Crystal	Space group	System	Theory	Remark	Result
Mo single atom + V_Se(top) in free-standing InSe monolayer	-	-	r2SCAN+rVV10	not checked against measurements; the highest hop lies on one face, not in the crossing; leaving the opening costs more	barrier to pass through the sheet from its deepest site 3.01 eV
the aqueous cleavage of the In-P bond of InCl2(H2O)-PH2 (a cluster model of InP) by HF	-	3 further explicit waters, etchant at 1 mol/L, a path on which the metal first binds the new group	LC-ωPBE-D3(BJ)/SMD//B3LYP-D4	this method missed its lab check; includes the metal's uptake of water; the metal may hold too few waters	Gibbs energy of the product complex relative to the separated reactants (25 °C) 2.5 kJ/mol
Langmuir–Hinshelwood step Al(CH₃CH(CH₂)CH₃)* + H* → Al* + CH₃CH(CH₃)CH₃* on Al₃Sc(111) (Al/Sc termination)	-	-	r2SCAN+rVV10//rev-vdW-DF2	the same calculation in rev-vdW-DF2 missed its lab check	activation barrier from the separately adsorbed reactants 1.99 eV
ZnGaInO₄	P2/m, no. 10	complex of In-site Hf and a vacancy on the In sublattice, Ga and Zn ordered in rows, charge -1, spin 1/2, on the In site with 6 O at a mean 2.19 Å and the In site with 6 O at a mean 2.19 Å, about C1 symmetry, nucleus: Hf with 6 O at 1.96 to 2.25 Å, part of the defect, 5.24 Å from the atom with the most spin	PBEsol on HSE06 geometries	the isotropic part lacks core polarization	isotropic ¹⁷⁷Hf hyperfine coupling a -0.40 MHz; axial ¹⁷⁷Hf hyperfine coupling b (A∥ = a + 2b) 0.03 MHz
a-HfO₂ (6.7 OH/nm²)	-	reaction O-H* + HfI4 → O-HfI3* + HI at a full inhibitor layer of ethanol (bound by EtOH + OH* → C2H5O* + H2O; 5.9 per nm²), A = 1.19 nm², P = 10 Pa	transition-state theory on HSE06-D3(BJ)//r2SCAN+rVV10	not checked against measurements; a lower path may exist; an unconfirmed saddle; one patch of a glass that a learned potential made; with estimated vibrations	log10 of the rate constant of the reaction from the adsorbed state in s⁻¹ (250 °C) 7.3
m-Hf₀.₅Zr₀.₅O₂ (100) slab in vacuum (P21/c, 7 cation layers)	-	alternating Hf and Zr planes, bare surfaces	r2SCAN+rVV10	not checked against measurements	mean bond length of O bound to 2 cations (at the face with the higher vacuum level) 1.97 Å; mean Bader charge of O bound to 2 cations (at the face with the higher vacuum level) -1.21 e; mean bond length of O bound to 4 cations (at the face with the higher vacuum level) 2.24 Å; mean Bader charge of O bound to 4 cations (at the face with the higher vacuum level) -1.38 e
individual Co atom on the (100) surface of Mo	-	-	DFT (PBEsol)	the same calculation in r2SCAN+rVV10 missed its lab check on metal adatoms; functionals disagree on its spin	adsorption energy from the free atom (negative if bound) -5.671 eV
gaseous AlH(OMe)2	-	name: hydridodimethoxoaluminium	ωB97X-D3(BJ)	-	Al-H distance (center to ligand) 1.569 Å; Al-O distance (center to ligand) 1.689 Å; smallest H-Al-O angle 120 degrees; largest H-Al-O angle 122 degrees; O-Al-O angle 118 degrees
NiAl	Pm-3m	step along [011] on the Al-ended (100) surface, unreconstructed, one layer high, from the vicinal (5 -1 1) surface with terraces 10.1 Å wide, third lowest-energy edge termination in PBEsol at midway chemical potentials, whose least coordinated atom is Al with 4 neighbours, with 1 more Al atom per period than the crystal and its terraces would have, mean over the Ni atoms with 13 neighbours within 2.98 Å	DFT (PBEsol)	-	outward displacement from the bulk site (normal to the vicinal surface) 0.06 Å; mean change in its bond lengths from the bulk 0.3 %; centre of its occupied d states (relative to the Fermi level) -2.40 eV
θ-Al2O3	C2/m	F on O's site, charge 0, spin 1/2, on the O site with 3 Al at a mean 1.79 Å, about Cs symmetry, nucleus: Al with 1 F at 1.81 Å and 5 O at 1.82 to 2.00 Å, 3.51 Å from the atom with the most spin	hybrid DFT (HSE06)	this charge is never the stable one; the isotropic part lacks core polarization	principal ²⁷Al hyperfine value (smallest in size) 37.5 MHz; principal ²⁷Al hyperfine value (middle in size) 37.6 MHz; principal ²⁷Al hyperfine value (largest in size) 44.6 MHz
gaseous SbFBr	-	name: bromofluoroantimony	ωB97X-D3(BJ)	-	Hirshfeld charge on the Sb atom 0.41 e; Hirshfeld charge on the F atom -0.26 e; Hirshfeld charge on the Br atom -0.14 e; Hirshfeld spin population on the Sb atom 0.86; Hirshfeld spin population on the F atom 0.06; Hirshfeld spin population on the Br atom 0.09
H-terminated Si(100)-(2×1), one H per dimer atom, after substituting I for 3.4 H per nm²	-	lateral cell area of 1.18 nm²	r2SCAN+rVV10	this method missed its lab check on level shifts	shift of the vacuum level from the unmodified surface (against the potential deep in the slab) 0.52 eV
gaseous Ti(CH2tBu)Cl3	-	-	PBE0-D3(BJ)	-	dipole moment 2.45 D; HOMO energy -8.15 eV; calculated HOMO-LUMO gap 5.19 eV; zero-point energy 400.0 kJ/mol; standard entropy at 298 K 483 J/(mol K); harmonic wavenumber of the strongest infrared band 498 cm-1
HfO₂ in the tetragonal P42/nmc structure with Al replacing 6.25% of the cations, charge-balanced by vacancies on 1.56% of the O sites	-	epitaxially strained to the (001) plane of the polar phase at +2% biaxial strain, in its own lowest-energy orientation, single Hf₃₀Al₂O₆₃ SQS	HSE06 on r2SCAN+rVV10 geometries	not checked against measurements; the tetragonal cell is distorted, and is tetragonal only on average	calculated band gap (counting any defect levels) 5.93 eV
interstitial N atom in the subsurface layers of the Ni/Si-terminated NiSi(111) slab	-	axes b < a < c, 1.3 N atoms/nm², most stable site up to 2.15 Å deep	rev-vdW-DF2	this method missed its lab check on pure metals	absorption energy (N taken from gaseous NH3 minus 3/2 H2, negative if exothermic) 1.71 eV; energy relative to N on the surface 1.58 eV
the gas-phase dissociative ionization e⁻ + AlMe3(NHMe2) → AlMe2(NHMe2)⁺ + CH3 + 2 e⁻	-	-	ωB97M-V//ωB97X-D3(BJ)	not checked against measurements	thermochemical threshold energy at 0 K 8.37 eV
CO adsorbed on β-Si3N4(0001) with 6.0 NH2 and 6.0 NH per nm²	-	coverage 0.67 per nm², reacted: CH2NO (with NH2 from the surface, on Si)	r2SCAN+rVV10	not checked against measurements; other products may be lower	reactive adsorption energy from the gas (negative if exothermic) -0.26 eV
indium zinc oxide (amorphous, 1 In per 3 Zn)	-	O atom (bonded to 1 In and 3 Zn; 2.78 Å from the defect) at interstitial H (charge -1; as H on metal; nearest metals Zn at 1.6 Å, Zn at 1.7 Å, In at 2.7 Å, Zn at 2.7 Å and In at 2.8 Å)	LAK on r2SCAN geometries	such values missed their lab check; a learned potential made the glass; usually not the lowest form at this charge	quadrupole coupling C_Q of ¹⁷O -3.18 MHz
bare W(110)	-	reaction SiH3(NSi2H6) → SiH2(NSi2H6)* + H* at a full inhibitor layer of aniline (bound by aniline → C6H6N* + ½ H2; 2.0 per nm²), 1.48 nm² cell	rev-vdW-DF2//r2SCAN+rVV10	not checked against measurements; from a constrained structure, not a true saddle	transition-state energy (relative to the separated reactants) -3.51 eV; shift of the transition-state energy by the inhibitor (inhibited less uninhibited surface, each at its best site) 2.48 eV
Ni3AuSi6	R-3m	r2SCAN structure	HSE06 + Boltzmann transport with a constant mean free path	not checked against measurements	transverse orbital magnetoresistance Δρ/ρ (averaged over three axes, with field times mean free path at 100 T nm) 1.2 %; transverse orbital magnetoresistance Δρ/ρ (averaged over three axes, with field times mean free path at 1000 T nm) 47 %; longitudinal orbital magnetoresistance Δρ/ρ (averaged over three axes, with field times mean free path at 100 T nm) 1.0 %; longitudinal orbital magnetoresistance Δρ/ρ (averaged over three axes, with field times mean free path at 1000 T nm) 33 %
Rh-for-Ta substitution in amorphous TaB₂	-	mean of the per-site values	RPBE on r2SCAN geometries	not checked against measurements; a learned potential made the glass; some hops differ from the host atom's; sites were chosen for an easy hop of the host's atom	binding energy to a neighbouring Ta vacancy (positive if they attract) -0.09 eV; activation energy of the vacancy hop relative to Ta's own (barrier difference less binding) -1.18 eV
the gas-phase reaction HCl + cyclo[OSiH2OSiH2OSiH2] → HOSiH2OSiH2OSiH2Cl	-	second reactant: a molecular model of a siloxane ring of three Si; surface modeled: silica	ωB97M-V//ωB97X-D3(BJ)	not checked against measurements; part of the path wasn't followed, so the barrier may be higher	activation enthalpy at 298 K (from separated reactants, singlet path) 79.8 kJ/mol
indium zinc oxide (amorphous, 1 In per 1 Zn)	-	O atom (bonded to 3 In and 1 Zn; 1.60 Å from the defect) at interstitial H (charge -1; as a hydroxyl; nearest metals Zn at 2.4 Å, Zn at 2.5 Å, In at 2.5 Å, In at 2.6 Å and In at 2.7 Å)	DFT (r2SCAN)	such values missed their lab check; a learned potential made the glass; it may ionize in a larger cell; metals trap two of the electrons, and in HSE06 such forms are almost never as stable as charge +1; includes a lasting rearrangement of the glass	quadrupole coupling C_Q of ¹⁷O 1.44 MHz; field-gradient asymmetry η 0.56
gas-phase reaction TaF4(OiPr) → TaHF4 + Me2CO	-	-	transition-state theory on PBE0-D3(BJ)//ωB97M-V	not checked against measurements; the saddle lies below the separated products	log10 of the high-pressure rate constant in s⁻¹ (200 °C) -6.4; log10 of the high-pressure rate constant in s⁻¹ (300 °C) -3.1; log10 of the high-pressure rate constant in s⁻¹ (400 °C) -0.7